First-principles data

Tl2SnIBrCl2 (I4mm) was studied in r2SCAN+rVV10, where its electron eff. mass (ab plane) equals 0.24 m0 and its me* along c equals 49 m0.
Within r2SCAN+U, Ti3O4 (Fmm2) is found to have a me* along c of 0.46 m0, an electron effective mass along a of 0.79 m0 and an electron effective mass along b of 0.90 m0.
Rb3Pb2Br5Cl2 (I4/mmm) was studied in r2SCAN+rVV10, where its electron eff. mass (ab plane) equals 0.21 m0 and its me* along c equals 25 m0.
Within r2SCAN+rVV10, RbC6HO4Cl2·2H2O (P2_1/c) is found to have an electron effective mass along b of 1.1 m0.
Within r2SCAN+rVV10, RbNpCl5 (C2/c) is found to have a conduction-band effective mass at 4° from the c axis of 15 m0.
Within r2SCAN+rVV10, C14H22Cl4N4 (P-1) is found to have a me* (25° from [1−11]) of 2.6 m0, a me* (15° from [11−1]) of 4.9 m0 and a me* (5° from [1−1−1]) of 12 m0.
Mg2CdTe3 (Cc) was studied in r2SCAN+rVV10, where its me* (4° from [101]) equals 0.18 m0 and its electron mass transverse to that direction equals 0.19 m0.
Within DFT (r2SCAN), Cs2BaP2O7 (P21/c) is found to have an electron effective mass me* at 4° from the (001) normal of 0.43 m0, an electron effective mass along b of 0.53 m0 and an electron mass 4° off the a-axis of 0.55 m0.
Within DFT (r2SCAN), Cs2C2 (P-62m) is found to have an electron eff. mass (ab plane) of 0.66 m0 and a me* along c of 0.99 m0.
Within DFT (r2SCAN), Na4(BrO3)(ClO3)3 (R3) is found to have an electron eff. mass (ab plane) of 15 m0.
Within DFT (r2SCAN), CaAs2O6 (P-31m) is found to have an electron eff. mass (ab plane) of 0.44 m0 and a me* along c of 0.67 m0.
Within r2SCAN+rVV10, Cs4GeBr6 (R-3c) is found to have an electron eff. mass (ab plane) of 1.4 m0 and a me* along c of 2.4 m0.
ScCrBr6 (P-31c) was studied in r2SCAN+U+rVV10, where its electron eff. mass (ab plane) equals 15 m0.
Within r2SCAN+rVV10, KIBrF (R3m) is found to have an electron eff. mass (ab plane) of 1.3 m0 and a me* along c of 0.34 m0.
KTlWS4 (P2_1/m) was studied in r2SCAN+rVV10, where its electron effective mass along b equals 0.60 m0, its electron mass 17° off the a-axis equals 1.3 m0 and its electron effective mass me* at 17° from the (001) normal equals 5.6 m0.
C13H9N3O2 (P2_1) was studied in r2SCAN+rVV10, where its electron effective mass along b equals 12 m0 and its electron effective mass at 7° from the normal to the bc plane equals 21 m0.
CsTm5Te8 (C2/m) was studied in r2SCAN+rVV10, where its electron effective mass along b equals 0.20 m0, its electron effective mass me* at 25° from the (001) normal equals 0.90 m0 and its me* (3° from [10−1]) equals 1.3 m0.
Within DFT (r2SCAN), Ba2(BO3)Cl (P-3m1) is found to have an electron eff. mass (ab plane) of 0.55 m0 and a me* along c of 0.86 m0.
Within r2SCAN+U+rVV10, Ni(NO3)2·6H2O (P-1) is found to have an electron effective mass at 12° from the normal to the bc plane of 6.8 m0 and an effective mass of electrons at an angle of 3° to the crystallographic b axis of 9.2 m0.
Ba2ScUS6 (P2_1/c) was studied in r2SCAN+rVV10, where its me* along c equals 2.1 m0, its electron effective mass along b equals 3.8 m0 and its electron effective mass perpendicular to the bc plane equals 42 m0.
cascandite (CaScSi3O8(OH)) was studied in DFT (r2SCAN), where its effective mass of electrons at an angle of 18° to the crystallographic b axis equals 5.0 m0 and its electron effective mass me* at 19° from the (001) normal equals 9.3 m0.
Within DFT (r2SCAN), Pb2BrF3 (C2/m) is found to have an electron effective mass along b of 0.50 m0, an electron effective mass me* at 6° from the (001) normal of 0.70 m0 and an electron mass 6° off the a-axis of 1.1 m0.
Na3In3SnS8 (R-3m) was studied in DFT (r2SCAN), where its electron eff. mass (ab plane) equals 0.45 m0 and its me* along c equals 0.72 m0.
Within r2SCAN+rVV10, CsDyGeBr6 (P312) is found to have an electron eff. mass (ab plane) of 1.7 m0 and a me* along c of 2.0 m0.